First-principles data

orthorhombic HfZr2MoN4 (Pmm2) by LDA -> DOS near EF (about ±0.2 eV) 0.382 states/eV per atom
tetragonal TaTiNb2Cu4 (P4mm), at 8 gigapascals by r2SCAN -> DOS near EF (about ±0.2 eV) 0.684 states/eV per atom
orthorhombic LaNiIn2 (Cmmm), sheared by +1.5% between the [001] and [100] axes by LDA -> DOS near EF (about ±0.2 eV) 0.706 states/eV per atom
tetragonal LiCa2GaO4 (P4/mmm) by PBE+rVV10L -> DOS near EF (about ±0.2 eV) 0.194 states/eV per atom
hexagonal WS (tungsten monosulfide) (P-6m2) by MS2 -> DOS near EF (about ±0.2 eV) 0.856 states/eV per atom, mean magnitude of the group velocity on the Fermi surface 5.973 10⁵ m/s
hexagonal InSb (indium antimonide) (P-6m2) by rSCAN -> DOS near EF (about ±0.2 eV) 0.495 states/eV per atom
CaF2-type cobalt disilicide by rSCAN -> DOS near EF (about ±0.2 eV) 0.323 states/eV per atom, mean magnitude of the group velocity on the Fermi surface 7.893 10⁵ m/s
AuCuAl2 (P-3m1) by AM05 -> DOS near EF (about ±0.2 eV) 0.384 states/eV per atom, mean magnitude of the group velocity on the Fermi surface 9.671 10⁵ m/s
trigonal CdSnSTe (P3m1), with the lattice vectors of CdHgSTe by PBE (remark: doubtful) -> DOS near EF (about ±0.2 eV) 0.090 states/eV per atom
ZrBr (R-3m), +0.8% biaxial strain in the (0001) plane by r2SCAN+rVV10 (remark: doubtful) -> DOS near EF (about ±0.2 eV) 0.160 states/eV per atom
rhombohedral Ti4Mo2AlSn (R-3m) by PBEsol -> DOS near EF (about ±0.2 eV) 0.540 states/eV per atom
HfTaC2 (R-3m) by r2SCAN -> DOS near EF (about ±0.2 eV) 0.261 states/eV per atom, mean magnitude of the group velocity on the Fermi surface 7.979 10⁵ m/s
fcc rhodium by LAK -> DOS near EF (about ±0.2 eV) 1.369 states/eV per atom, mean magnitude of the group velocity on the Fermi surface 5.876 10⁵ m/s
tetragonal RbAgF3 (I4/mcm), with the lattice vectors of CsAgF3 by optB88-vdW -> DOS near EF (about ±0.2 eV) 0.230 states/eV per atom
VReS2Te2 (P-6m2), +3% biaxial strain in the (0001) plane, other dimensions held by LDA -> DOS near EF (about ±0.2 eV) 0.718 states/eV per atom
hexagonal Au3CuIn2 (P-6m2), at 12 gigapascals by PBEsol -> DOS near EF (about ±0.2 eV) 0.185 states/eV per atom